Computed values

Pt(MeCp)Me3 adsorbed on fluorinated monoclinic HfO2(001), with 7.6 bridging F per nm², adsorbed without dissociation, 0.95/nm²; rev-vdW-DF2//r²SCAN+rVV10 (remark: not checked against measurements; one of several forms of this termination; the surface is metastable, as it has a lower form); adsorbate binding energy E_b (more negative = stronger binding) -0.74 eV
the gas-phase dissociative electron attachment e⁻ + SiCl4 → SiCl3⁻ + Cl; ωB97M-V//ωB97X-D3(BJ) (remark: not checked against measurements); minimum energy thermochemically required for the reaction at 0 K 1.71 eV
gas-phase dissociation In(OiPr)2 → In(OiPr) + OiPr; B2GP-PLYP-D3(BJ)//ωB97X-D3(BJ) (remark: not checked against measurements); BDE(0 K) 1.25 eV
antipolar orthorhombic (Pbca) Hf0.5Zr0.5O2 with Al on 6.25% of cation sites, compensating vacancies on 1.56% and uncompensated vacancies on 3.12% of O sites, σ = 0, single SQS configuration, Hf15Zr15Al2O61; r²SCAN+rVV10; effective coordination number of oxygen 3.3; mean bond distance of O to its bonded neighbours 2.114 Å
loss of one O atom from adsorbed CH3O to the surface, forming CH3* and O*, on Si-terminated Mo3Si(110); r²SCAN+rVV10//rev-vdW-DF2 (remark: the same calculation in rev-vdW-DF2 missed its lab check); activation energy from the adsorbed reactant 1.76 eV
Ru(0001) with one hcp-bound O atom per four top-layer Ru atoms (2×2 periodicity), S atom (bonded to H and C, and to Ru of the surface; donating an H bond to O) of intact adsorbed HexSH, coverage = 0.99/nm2; r²SCAN on r²SCAN+rVV10 geometries; S Bader charge (ground state) 0.01 e; Bader charge on core-ionised S, counting the hole's positive charge -0.13 e; Bader electrons gained by the adsorbate upon core-hole creation (overestimates the charge transfer) 0.60
single N-for-O substitution in a low-density model of amorphous InGaZnO4 at 5.24 g/cm³, O site originally coordinated by Ga (1.82 Å), Zn (1.90 Å) and In (2.11 Å); DD-PBE0 (remark: a learned potential made the glass; not checked against measurements, and a related check on crystals missed; a single hole may be bound too weakly; one site in one model); charge-state transition level (+/0) under the CBM 2.16 eV; charge-state transition level (+/0) referenced to the VBM 1.76 eV
the aqueous half-reaction [Ru(OH)2(H2O)4]⁺ + H⁺ + e⁻ ⇌ [Ru(OH)(H2O)5]⁺; PBE0-D3(BJ)/SMD//B3LYP-D4 with 12 explicit outer waters (remark: the method's mean absolute error on like measurements is 0.19 V); standard-state reduction potential referenced to SHE -0.19 V
a free-standing (111) film of 5 cation layers cut from monoclinic (P21/c) ZrO2, with 2 × (O replaced by NH) on each face per 49 Å² cell; r²SCAN+rVV10 (remark: not checked against measurements; sensitive to the arrangement of H; the k-mesh can miss a band edge); depth of the bulk conduction band minimum below the mean vacuum level of the two faces 2.14 eV
hexagonal BN, interstitial Mg atom; r²SCAN+rVV10 (remark: this charge state isn't settled); d_NN(Mg–N) at q = -1 2.07 Å
pair of neutral Ti and Hf atoms in vacuum, lowest electronic state found, unrestricted calculation; scalar-relativistic Hartree-Fock (remark: unlike r2SCAN's); net number of unpaired electrons at 0.8 Å 0.00; net number of unpaired electrons at 1.3 Å 2; net number of unpaired electrons at 1.4 Å 2; net number of unpaired electrons at 1.5 Å 2; net number of unpaired electrons at 1.6 Å 2; net number of unpaired electrons at 2 Å 6
SiF3I* dissociation into SiF3* and I* on the Si-terminated C49-TiSi2(021) surface (a < c < b); RPBE//rev-vdW-DF2 (remark: not checked against measurements); reaction energy E_rxn, non-interacting separate adsorbates -0.94 eV